compound; space group; system; functional; result
monoclinic HfO₂; -; Os replacing Hf, charge -1, spin 1/2, about C1 symmetry; DD-PBE0 on HSE06 geometries; "net spin on all the Hf atoms 0.01 electrons; net spin on all the O atoms 0.17 electrons; net spin on all the Os atoms 0.81 electrons"
HfSiO₄; No. 141; Y replacing Hf next to Si on the Hf site, charge -2, spin 1/2, about C1 symmetry; PBEsol on HSE06 geometries; "net spin on all the Hf atoms 0.01 electrons; net spin on all the O atoms 0.37 electrons; net spin on all the Si atoms 0.61 electrons; net spin on all the Y atoms 0.00 electrons"